{"formula": "ZnAl2GeN4", "sg": "I-4", "case": "temperature: 600, doping: 21", "xc": "scattering in proportion to the density of states in r2SCAN with spin-orbit coupling", "Seebeck coefficient at 600 K and a hole concentration of 10²¹ cm⁻³ with a scattering rate proportional to the density of states [μV K⁻¹]": 180}
{"formula": "Na3As (sodium arsenide)", "sg": "Fm-3m", "case": "temperature: 600, bands: hse06, doping: 21", "xc": "Boltzmann transport with scattering in proportion to the density of states (r2SCAN's bands fitted to HSE06's, with spin-orbit coupling)", "Seebeck coefficient at 600 K and a hole concentration of 10²¹ cm⁻³ with a scattering rate proportional to the density of states [μV K⁻¹]": 91}